First-principles data

## intermetallic Pt₈Cu₃AgGa₄ (Immm, No. 71), at 2.5 GPa
PBEsol results
electronic density of states near the Fermi level (within about 0.4 eV): 0.260 states/eV per atom